formula  system  functional  remark  result
a free-standing (100) film of 6 cation layers cut from rutile (P42/mnm) SnO2  bare  r2SCAN+rVV10  not checked against measurements; the k-mesh can miss a band edge  ionisation energy (mean of both faces) 8.41 eV; average electron affinity (EA) of the top and bottom surfaces 6.33 eV; computed band-gap energy (counting any surface states) 2.08 eV
m-ZrO2 (011) slab in vacuum (P21/c, 7 cation layers)  before adsorption  r2SCAN+rVV10  the same calculation in HSE06 missed its lab check; the k-mesh can miss a band edge  ionisation energy from the bulk band edge (face with the higher vacuum level) 6.68 eV; E_vac − E_VBM(bulk) on the side with the lower vacuum level 6.29 eV
a free-standing (100) film of 6 cation layers cut from polar orthorhombic (Pca21) Hf0.5Zr0.5O2  polar axis c, Hf and Zr in alternate planes, bare  one-shot HSE06 on r2SCAN+rVV10 orbitals and geometries  not checked against measurements; the k-mesh can miss a band edge  ionization energy (IE) of the surface toward which the polarization points 8.16 eV; ionization energy of the negative polar surface 8.35 eV; Eea (positively polarised face) 3.04 eV; P− surface electron affinity 3.23 eV; computed band-gap energy (counting any surface states) 5.12 eV
unsupported 6-cation-layer HfO2 (100) slab cleaved from the antipolar Pbca phase  indexed to lattice parameters 10.0, 5.2 and 5.0 Å, peroxo groups on both faces, from 2 added O per 26 Å² cell on each  one-shot HSE06 on r2SCAN+rVV10 orbitals and geometries  this method missed its lab check; the k-mesh can miss a band edge  ionisation energy from the bulk band edge (face with the higher vacuum level) 10.47 eV; E_vac − E_VBM(bulk) on the side with the lower vacuum level 9.15 eV
unsupported (0001) slab of corundum-type α-Al2O3 (space group R-3c) containing 8 cation layers  indices based on a 4.8 × 4.8 × 13.0 Å unit cell, +2% in-plane biaxial strain, no adsorbates  one-shot HSE06 on r2SCAN+rVV10 orbitals and geometries  this method missed its lab check; the k-mesh can miss a band edge  E_vac − E_VBM(bulk) averaged over both surfaces 7.74 eV
a free-standing (100) film of 6 cation layers cut from rutile (P42/mnm) GeO2  bare  one-shot HSE06 on r2SCAN+rVV10 orbitals and geometries  not checked against measurements; the k-mesh can miss a band edge  ionisation energy (mean of both faces) 9.65 eV; average electron affinity (EA) of the top and bottom surfaces 5.68 eV; computed band-gap energy (counting any surface states) 3.97 eV
a free-standing (001) film of 6 cation layers cut from polar orthorhombic (Pca21) HfO2  polar axis c, 1×2 cell, with 2 × (OH⁻ added on the positive face and H⁺ added on the negative face), doped with 1 Ti for Hf per 52 Å² cell, dopants in the outermost cation layer at the polarization's negative face  r2SCAN+rVV10  not checked against measurements; sensitive to the arrangement of H; the k-mesh can miss a band edge  ionization energy (IE) of the surface toward which the polarization points 6.89 eV; ionization energy of the negative polar surface 5.83 eV; Eea (positively polarised face) 3.29 eV; P− surface electron affinity 2.23 eV; computed band-gap energy (counting any surface states) 3.60 eV
free-standing (01-11) film of 3 cation layers cut from hexagonal (P-3m1) La2O3  pristine surface, indexed using lattice parameters 3.9, 3.9 and 6.1 Å  HSE06 on r2SCAN+rVV10 geometries  this method missed its lab check; the k-mesh can miss a band edge  E_vac − E_VBM(bulk) averaged over both surfaces 5.60 eV
suspended 6-cation-layer-thick TiO2 membrane cut parallel to the (112) plane of anatase (I41/amd)  1 HF adsorbed on each surface per 29 Å² cell  r2SCAN+rVV10  not checked against measurements; sensitive to the arrangement of H; the k-mesh can miss a band edge  ionisation energy (mean of both faces) 8.26 eV; average electron affinity (EA) of the top and bottom surfaces 5.51 eV; computed band-gap energy (counting any surface states) 2.74 eV
substrate-free film of 8 cation planes cut parallel to (100) from a halite-type MgO crystal (Fm-3m)  both faces substituted, each with 2 × (NH instead of O) per 35 Å², 2×2 cell  r2SCAN+rVV10  the same calculation in HSE06 missed its lab check; sensitive to the arrangement of H; the k-mesh can miss a band edge  E_vac − E_VBM(bulk) averaged over both surfaces 5.20 eV
free-standing (100) film of 2 cation layers cut from body-centred tetragonal (P42/mnm) GaN  pristine surface, indexed using lattice parameters 5.5, 5.5 and 3.2 Å  one-shot HSE06 on r2SCAN+rVV10 orbitals and geometries  this method missed its lab check; the k-mesh can miss a band edge  E_vac − E_VBM(bulk) averaged over both surfaces 6.23 eV
substrate-free film of 6 cation layers cut parallel to (0001) from a wurtzite-type AlN crystal (P63mc)  2×2 supercell, 2 Cl⁻ adsorbed on the positive surface and as many H⁺ on the negative surface per 33 Å² cell  r2SCAN+rVV10  not checked against measurements; sensitive to the arrangement of H; the k-mesh can miss a band edge  ionization energy (IE) of the surface toward which the polarization points 3.97 eV; ionization energy of the negative polar surface 5.06 eV; Eea (positively polarised face) 3.24 eV; P− surface electron affinity 4.33 eV; computed band-gap energy (counting any surface states) 0.74 eV
free-standing (110) film of 8 cation layers cut from zinc blende (F-43m) ZnO  pristine surface, indexed using lattice parameters 4.5, 4.5 and 4.5 Å  one-shot HSE06 on r2SCAN+rVV10 orbitals and geometries  not checked against measurements; the k-mesh can miss a band edge  ionisation energy (mean of both faces) 7.20 eV; average electron affinity (EA) of the top and bottom surfaces 4.50 eV; computed band-gap energy (counting any surface states) 2.69 eV
free-standing β-Ga2O3 (100) slab (C2/m phase) with 6 cation layers  Miller indices referred to a 12.2 × 3.0 × 5.8 Å cell, 2×1 surface cell, 4 HF adsorbed per 35 Å² cell on each surface  r2SCAN+rVV10  the same calculation in HSE06 missed its lab check; some molecules are loosely bound and turn easily; sensitive to the arrangement of H; the k-mesh can miss a band edge  E_vac − E_VBM(bulk) averaged over both surfaces 8.34 eV
a free-standing (001) film of 6 cation layers cut from polar orthorhombic (Pca21) ZrO2  polar axis c, 1×2 cell, with 2 × (OH⁻ added on the positive face and H⁺ added on the negative face), doped with 1 Sr for Zr and 1 O vacancy per 53 Å² cell, dopants in the outermost cation layer at the polarization's positive face  r2SCAN+rVV10  not checked against measurements; sensitive to the arrangement of H; the k-mesh can miss a band edge  ionization energy (IE) of the surface toward which the polarization points 7.03 eV; ionization energy of the negative polar surface 5.54 eV; Eea (positively polarised face) 3.18 eV; P− surface electron affinity 1.69 eV; computed band-gap energy (counting any surface states) 3.85 eV
a free-standing (100) film of 7 cation layers cut from rock salt (Fm-3m) MgO  3×3 cell, bare, doped with 1 Ca for Mg per 79 Å² cell, dopants in the middle layers  one-shot HSE06 on r2SCAN+rVV10 orbitals and geometries  not checked against measurements; the k-mesh can miss a band edge  ionisation energy (mean of both faces) 6.26 eV; average electron affinity (EA) of the top and bottom surfaces 1.16 eV; computed band-gap energy (counting any surface states) 5.10 eV